Simulation summary

Within r²SCAN+rVV10, a wurtzite-type AlN(0001) capacitor with N-terminated HfN(111) electrodes at zero bias (8 cation monolayers, rocksalt HfN epitaxially strained to the film, atomically sharp interfaces, monodomain, layers counted along P) (remark: not checked against measurements) is found to have an out-of-plane polar cation–anion displacement in cation layer 7 of 0.61 Å and an out-of-plane polar cation–anion displacement in cation layer 8 of 0.61 Å.
a shorted capacitor of tetragonal (P4mm) BaTiO3 (001) between Co-ended CoAl(001) electrodes (16 cation planes thick, ending in TiO2 below and BaO above, CsCl-type CoAl strained to fit the film, abrupt single-domain model, polarized away from the top interface, planes counted from the interface that the polarization points away from) was studied in r²SCAN+rVV10 (remark: not checked against measurements), where its out-of-plane polar cation–anion displacement in cation layer 7 equals 0.09 Å, its out-of-plane polar cation–anion displacement in cation layer 8 equals 0.11 Å, its out-of-plane polar cation–anion displacement in cation layer 9 equals 0.09 Å, its out-of-plane polar cation–anion displacement in cation layer 10 equals 0.11 Å, its out-of-plane polar cation–anion displacement in cation layer 11 equals 0.09 Å and its out-of-plane polar cation–anion displacement in cation layer 12 equals 0.11 Å.
a T-phase (P4mm) BaTiO$_{3}$ (001) layer between two grounded Pt (001) contacts (17 cation planes thick, ending in BaO, at -3% biaxial strain, fcc Pt strained to fit the film, single domain, planes counted from the interface that the polarization points away from) was studied in r²SCAN+rVV10 (remark: not checked against measurements; an interface reacted), where its out-of-plane polar cation–anion displacement in cation layer 7 equals 0.26 Å, its out-of-plane polar cation–anion displacement in cation layer 8 equals 0.25 Å, its out-of-plane polar cation–anion displacement in cation layer 9 equals 0.26 Å, its out-of-plane polar cation–anion displacement in cation layer 10 equals 0.25 Å, its out-of-plane polar cation–anion displacement in cation layer 11 equals 0.27 Å and its out-of-plane polar cation–anion displacement in cation layer 12 equals 0.25 Å.
a shorted capacitor of tetragonal (P4mm) PbTiO3 (001) between Pt(001) electrodes (17 cation planes thick, ending in TiO2, fcc Pt strained to fit the film, abrupt single-domain model, with Zr in place of all the outermost cations at its top interface, polarized away from the top interface, planes counted from the interface that the polarization points away from) was studied in r²SCAN+rVV10 (remark: not checked against measurements), where its out-of-plane polar cation–anion displacement in cation layer 7 equals 0.35 Å, its out-of-plane polar cation–anion displacement in cation layer 8 equals 0.48 Å, its out-of-plane polar cation–anion displacement in cation layer 9 equals 0.35 Å, its out-of-plane polar cation–anion displacement in cation layer 10 equals 0.48 Å, its out-of-plane polar cation–anion displacement in cation layer 11 equals 0.35 Å and its out-of-plane polar cation–anion displacement in cation layer 12 equals 0.48 Å.
Within r²SCAN+rVV10, a (001)-oriented SrRuO$_{3}$/P4mm-BaTiO$_{3}$/SrRuO$_{3}$ heterostructure with RuO$_{2}$-terminated electrodes under short-circuit boundary conditions (17 cation planes thick, ending in BaO, cubic perovskite SrRuO3 strained to fit the film, abrupt single-domain model, with Pb in place of all the outermost cations at its top interface, polarized away from the top interface, planes counted from the interface that the polarization points away from) (remark: not checked against measurements) is found to have an out-of-plane polar cation–anion displacement in cation layer 7 of 0.08 Å, an out-of-plane polar cation–anion displacement in cation layer 8 of 0.10 Å, an out-of-plane polar cation–anion displacement in cation layer 9 of 0.08 Å, an out-of-plane polar cation–anion displacement in cation layer 10 of 0.10 Å, an out-of-plane polar cation–anion displacement in cation layer 11 of 0.08 Å and an out-of-plane polar cation–anion displacement in cation layer 12 of 0.10 Å.
Within r²SCAN+rVV10, a wurtzite-phase AlN(0001) layer between two niobium (110) contacts held at the same potential (8 cation planes thick, bcc Nb strained to fit the film, abrupt single-domain model, planes counted from the interface that the polarization points away from) (remark: not checked against measurements) is found to have an out-of-plane polar cation–anion displacement in cation layer 7 of 0.60 Å and an out-of-plane polar cation–anion displacement in cation layer 8 of 0.63 Å.
a T-phase (P4mm) BaTiO$_{3}$ (001) layer between two grounded Al (001) contacts (16 cation planes thick, ending in TiO2 below and BaO above, fcc Al strained to fit the film, abrupt single-domain model, polarized toward the top interface, polarity named as it started, planes counted from the interface that the polarization points away from) was studied in r²SCAN+rVV10 (remark: not checked against measurements; the film lost most of its polarization as it relaxed; an electrode reconstructed), where its out-of-plane polar cation–anion displacement in cation layer 7 equals 0.06 Å, its out-of-plane polar cation–anion displacement in cation layer 8 equals 0.02 Å, its out-of-plane polar cation–anion displacement in cation layer 9 equals -0.02 Å, its out-of-plane polar cation–anion displacement in cation layer 10 equals -0.05 Å, its out-of-plane polar cation–anion displacement in cation layer 11 equals -0.10 Å and its out-of-plane polar cation–anion displacement in cation layer 12 equals -0.11 Å.
Within r²SCAN+rVV10, a wurtzite-phase AlN (0001) layer between two grounded Mo-terminated MoN (0001) contacts (film thickness 8 cation planes, NiAs-type MoN electrodes strained to the film, sharp interfaces, single domain, plane index increasing in the direction of P) (remark: not checked against measurements) is found to have an out-of-plane polar cation–anion displacement in cation layer 7 of 0.60 Å and an out-of-plane polar cation–anion displacement in cation layer 8 of 0.64 Å.
Within r²SCAN+rVV10, a shorted FeCAP made of (001)-oriented Pca21 Hf$_{0.5}$Zr$_{0.5}$O$_{2}$ and W(110) electrodes (8 cation planes thick, ordered alloy, bcc W strained to fit the film, abrupt single-domain model, polarization counted from cubic fluorite, with W in place of all the outermost cations and 1 O added for each outermost cation at its top interface, polarized away from the top interface, planes counted from the interface that the polarization points away from) (remark: not checked against measurements; the film became distorted at an interface) is found to have an out-of-plane polar cation–anion displacement in cation layer 7 of 0.29 Å.
a T-phase (P4mm) KNbO$_{3}$ (001) layer between two grounded Ir (001) contacts (17 cation planes thick, ending in KO, fcc Ir strained to fit the film, abrupt single-domain model, planes counted from the interface that the polarization points away from) was studied in r²SCAN+rVV10 (remark: not checked against measurements), where its out-of-plane polar cation–anion displacement in cation layer 7 equals 0.08 Å, its out-of-plane polar cation–anion displacement in cation layer 8 equals 0.14 Å, its out-of-plane polar cation–anion displacement in cation layer 9 equals 0.08 Å, its out-of-plane polar cation–anion displacement in cation layer 10 equals 0.14 Å, its out-of-plane polar cation–anion displacement in cation layer 11 equals 0.08 Å and its out-of-plane polar cation–anion displacement in cation layer 12 equals 0.14 Å.
Within r²SCAN+rVV10, a T-phase (P4mm) PbTiO$_{3}$ (001) layer between two grounded Ag (001) contacts (17 cation planes thick, ending in TiO2, fcc Ag strained to fit the film, abrupt single-domain model, planes counted from the interface that the polarization points away from) (remark: not checked against measurements; the electrode is strained by up to 5.0%) is found to have an out-of-plane polar cation–anion displacement in cation layer 7 of 0.23 Å, an out-of-plane polar cation–anion displacement in cation layer 8 of 0.28 Å, an out-of-plane polar cation–anion displacement in cation layer 9 of 0.23 Å, an out-of-plane polar cation–anion displacement in cation layer 10 of 0.28 Å, an out-of-plane polar cation–anion displacement in cation layer 11 of 0.22 Å and an out-of-plane polar cation–anion displacement in cation layer 12 of 0.27 Å.
Within r²SCAN+rVV10, a T-phase (P4mm) KNbO$_{3}$ (001) layer between two grounded Au (001) contacts (17 cation planes thick, ending in NbO2, fcc Au strained to fit the film, abrupt single-domain model, planes counted from the interface that the polarization points away from) (remark: not checked against measurements) is found to have an out-of-plane polar cation–anion displacement in cation layer 7 of 0.12 Å, an out-of-plane polar cation–anion displacement in cation layer 8 of 0.07 Å, an out-of-plane polar cation–anion displacement in cation layer 9 of 0.10 Å, an out-of-plane polar cation–anion displacement in cation layer 10 of 0.05 Å, an out-of-plane polar cation–anion displacement in cation layer 11 of 0.06 Å and an out-of-plane polar cation–anion displacement in cation layer 12 of 0.03 Å.
Within r²SCAN+rVV10, a wurtzite-type AlN(0001) capacitor with Si-terminated NiSi$_{2}$(001) electrodes at zero bias (8 cation planes thick, fluorite-type NiSi2 strained to fit the film, abrupt single-domain model, planes counted from the interface that the polarization points away from) (remark: not checked against measurements; an electrode reconstructed) is found to have an out-of-plane polar cation–anion displacement in cation layer 7 of 0.60 Å and an out-of-plane polar cation–anion displacement in cation layer 8 of 0.62 Å.
Within r²SCAN+rVV10, a wurtzite-phase Al$_{0.67}$Sc$_{0.33}$N(0001) layer between two platinum (111) contacts held at the same potential (8 cation planes thick, ordered alloy with zigzag chains of the rarer cation, fcc Pt strained to fit the film, abrupt single-domain model, with 1/3 N removed for each outermost cation at its top interface, polarized toward the top interface, planes counted from the interface that the polarization points away from) (remark: not checked against measurements) is found to have an out-of-plane polar cation–anion displacement in cation layer 7 of 0.45 Å.
a (001)-oriented SrMoO$_{3}$/P4mm-PbTiO$_{3}$/SrMoO$_{3}$ heterostructure with MoO$_{2}$-terminated electrodes under short-circuit boundary conditions (17 cation planes thick, ending in PbO, cubic perovskite SrMoO3 strained to fit the film, abrupt single-domain model, planes counted from the interface that the polarization points away from) was studied in r²SCAN+rVV10 (remark: not checked against measurements), where its out-of-plane polar cation–anion displacement in cation layer 7 equals 0.35 Å, its out-of-plane polar cation–anion displacement in cation layer 8 equals 0.27 Å, its out-of-plane polar cation–anion displacement in cation layer 9 equals 0.34 Å, its out-of-plane polar cation–anion displacement in cation layer 10 equals 0.26 Å, its out-of-plane polar cation–anion displacement in cation layer 11 equals 0.32 Å and its out-of-plane polar cation–anion displacement in cation layer 12 equals 0.23 Å.
a shorted capacitor of tetragonal (P4mm) BaTiO3 (001) between Ag(001) electrodes (16 cation planes thick, ending in TiO2 below and BaO above, fcc Ag strained to fit the film, abrupt single-domain model, polarized toward the top interface, reached by spontaneous reversal from the opposite polarity, planes counted from the interface that the polarization points away from) was studied in r²SCAN+rVV10 (remark: not checked against measurements), where its out-of-plane polar cation–anion displacement in cation layer 7 equals 0.14 Å, its out-of-plane polar cation–anion displacement in cation layer 8 equals 0.12 Å, its out-of-plane polar cation–anion displacement in cation layer 9 equals 0.14 Å, its out-of-plane polar cation–anion displacement in cation layer 10 equals 0.12 Å, its out-of-plane polar cation–anion displacement in cation layer 11 equals 0.14 Å and its out-of-plane polar cation–anion displacement in cation layer 12 equals 0.12 Å.
Within r²SCAN+rVV10, a T-phase (P4mm) PbTiO$_{3}$ (001) layer between two grounded Pd (001) contacts (16 cation planes thick, ending in TiO2 below and PbO above, fcc Pd strained to fit the film, abrupt single-domain model, polarized toward the top interface, planes counted from the interface that the polarization points away from) (remark: not checked against measurements) is found to have an out-of-plane polar cation–anion displacement in cation layer 7 of 0.31 Å, an out-of-plane polar cation–anion displacement in cation layer 8 of 0.42 Å, an out-of-plane polar cation–anion displacement in cation layer 9 of 0.31 Å, an out-of-plane polar cation–anion displacement in cation layer 10 of 0.42 Å, an out-of-plane polar cation–anion displacement in cation layer 11 of 0.31 Å and an out-of-plane polar cation–anion displacement in cation layer 12 of 0.42 Å.
Within r²SCAN+rVV10, a wurtzite-type Al$_{0.67}$Sc$_{0.33}$N(0001) capacitor with Co-terminated CoAl(001) electrodes at zero bias (8 cation planes thick, ordered alloy with zigzag chains of the rarer cation, CsCl-type CoAl strained to fit the film, abrupt single-domain model, planes counted from the interface that the polarization points away from) (remark: not checked against measurements) is found to have an out-of-plane polar cation–anion displacement in cation layer 7 of 0.45 Å and an out-of-plane polar cation–anion displacement in cation layer 8 of 0.43 Å.
a shorted capacitor of tetragonal (P4mm) PbTiO3 (001) between SrO-ended SrRuO3(001) electrodes (21 cation planes thick, ending in TiO2, cubic perovskite SrRuO3 strained to fit the film, abrupt single-domain model, planes counted from the interface that the polarization points away from) was studied in r²SCAN+rVV10 (remark: not checked against measurements), where its out-of-plane polar cation–anion displacement in cation layer 7 equals 0.19 Å, its out-of-plane polar cation–anion displacement in cation layer 8 equals 0.23 Å, its out-of-plane polar cation–anion displacement in cation layer 9 equals 0.19 Å, its out-of-plane polar cation–anion displacement in cation layer 10 equals 0.23 Å, its out-of-plane polar cation–anion displacement in cation layer 11 equals 0.19 Å and its out-of-plane polar cation–anion displacement in cation layer 12 equals 0.23 Å.
Within r²SCAN+rVV10, a shorted capacitor of wurtzite AlN (0001) between Ni-ended NiAl(001) electrodes (8 cation planes thick, CsCl-type NiAl strained to fit the film, abrupt single-domain model, planes counted from the interface that the polarization points away from) (remark: not checked against measurements; the electrode is strained by up to 6.0%) is found to have an out-of-plane polar cation–anion displacement in cation layer 7 of 0.58 Å and an out-of-plane polar cation–anion displacement in cation layer 8 of 0.63 Å.
Within r²SCAN+rVV10, a wurtzite-type Al$_{0.67}$Sc$_{0.33}$N(0001) capacitor with N-terminated NbN(111) electrodes at zero bias (abrupt-interface single-domain slab with 8 cation planes, minority cations forming ordered zigzag chains, film lattice imposed in plane on NaCl-structure NbN, polarization directed toward higher plane numbers) (remark: not checked against measurements; the electrode is strained by up to 5.0%; an electrode reconstructed) is found to have an out-of-plane polar cation–anion displacement in cation layer 7 of 0.49 Å and an out-of-plane polar cation–anion displacement in cation layer 8 of 0.50 Å.
a shorted capacitor of wurtzite AlN (0001) between Pt(001) electrodes (8 cation planes thick, fcc Pt strained to fit the film, abrupt single-domain model, planes counted from the interface that the polarization points away from) was studied in r²SCAN+rVV10 (remark: not checked against measurements), where its out-of-plane polar cation–anion displacement in cation layer 7 equals 0.59 Å and its out-of-plane polar cation–anion displacement in cation layer 8 equals 0.62 Å.
Within r²SCAN+rVV10, a wurtzite-phase GaN (0001) layer between two grounded N-terminated MoN (0001) contacts (film thickness 8 cation planes, NiAs-type MoN electrodes strained to the film, sharp interfaces, single domain, plane index increasing in the direction of P) (remark: not checked against measurements; an electrode reconstructed) is found to have an out-of-plane polar cation–anion displacement in cation layer 7 of 0.67 Å and an out-of-plane polar cation–anion displacement in cation layer 8 of 0.69 Å.
a wurtzite-type ZnO(0001) capacitor with Si-terminated CoSi$_{2}$(111) electrodes at zero bias (8 cation planes thick, fluorite-type CoSi2 strained to fit the film, abrupt single-domain model, planes counted from the interface that the polarization points away from) was studied in r²SCAN+rVV10 (remark: not checked against measurements; an electrode reconstructed), where its out-of-plane polar cation–anion displacement in cation layer 7 equals 0.64 Å and its out-of-plane polar cation–anion displacement in cation layer 8 equals 0.70 Å.